At the ωB97M-V/SMD//B3LYP-D4 with 12 explicit outer waters plus a DLPNO-CCSD(T) correction found without them level, [In(H<sub>2</sub>O)<sub>6</sub>]³⁺(aq) + HPO<sub>4</sub>²⁻(aq) ⇌ [In(HPO<sub>4</sub>)(H<sub>2</sub>O)<sub>5</sub>]⁺(aq) + H<sub>2</sub>O (ligand, in any protonation state: phosphate) (remark: the same calculation in ωB97M-V/SMD missed its lab check; the method's mean absolute error on like measurements is 2.3 log units) shows a log10 of the complex formation constant at 25 °C of 8.2.

At the ωB97M-V/C-PCM//B3LYP-D4 with no outer waters level, the ligand substitution reaction [Fe(NH<sub>2</sub>OH)(H<sub>2</sub>O)<sub>5</sub>]³⁺ + NH<sub>2</sub>OH → [Fe(NH<sub>2</sub>OH)<sub>2</sub>(H<sub>2</sub>O)<sub>4</sub>]³⁺ + H<sub>2</sub>O in water (ligand, in any protonation state: hydroxylamine) (remark: the same calculation in ωB97M-V/SMD missed its lab check) shows a log10 of the complex formation constant at 25 °C of 7.9.

According to ωB97M-V/SMD//B3LYP-D4 with 12 explicit outer waters plus a DLPNO-CCSD(T) correction found without them, the ligand substitution reaction [In(NH<sub>3</sub>)<sub>3</sub>(H<sub>2</sub>O)<sub>3</sub>]³⁺ + NH<sub>3</sub> → [In(NH<sub>3</sub>)<sub>4</sub>(H<sub>2</sub>O)<sub>2</sub>]³⁺ + H<sub>2</sub>O in water (remark: the same calculation in ωB97M-V/SMD missed its lab check; the method's mean absolute error on like measurements is 2.3 log units) has a log10 of the complex formation constant at 25 °C of 5.6.

According to r2SCAN-D4/SMD//B3LYP-D4 with no outer waters, [Mg(H<sub>2</sub>O)<sub>6</sub>]²⁺ + F⁻ = [MgF(H<sub>2</sub>O)<sub>5</sub>]⁺ + H<sub>2</sub>O in aqueous solution (remark: the same calculation in ωB97M-V/SMD missed its lab check; the method's mean absolute error on like measurements is 8.8 log units) has a log10 of the complex formation constant at 25 °C of 14.8.